La2In2Ge in Cmcm by r2SCAN => occupation n_5d per La atom 2.1, centroid of the occupied La 5d PDOS (E<sub>F</sub> = 0) -1.70 eV, occupation n_4f per La atom 0.1, centroid of the occupied La 4f PDOS (E<sub>F</sub> = 0) -1.40 eV, occupation n_5s per In atom 1.0, centroid of the occupied In 5s PDOS (E<sub>F</sub> = 0) -6.08 eV
Th3Pd4 in R-3 by r2SCAN => occupation n_6d per Th atom 2.7, centroid of the occupied Th 6d PDOS (E<sub>F</sub> = 0) -2.57 eV, occupation n_5f per Th atom 0.5, centroid of the occupied Th 5f PDOS (E<sub>F</sub> = 0) -2.39 eV, occupation n_4d per Pd atom 9.1, centroid of the occupied Pd 4d PDOS (E<sub>F</sub> = 0) -3.78 eV
C<sub>6</sub>H<sub>4</sub>BClF<sub>3</sub>NO<sub>2</sub> in C2/c by r2SCAN+rVV10 => occupation n_2p per F atom 5.3, VBM-referenced center of mass of the occupied F 2p partial DOS -5.28 eV
CaIn in I4/mmm by r2SCAN => occupation n_5s per In atom 1.5, centroid of the occupied In 5s PDOS (E<sub>F</sub> = 0) -5.34 eV, occupation n_5p per In atom 2.8, centroid of the occupied In 5p PDOS (E<sub>F</sub> = 0) -1.70 eV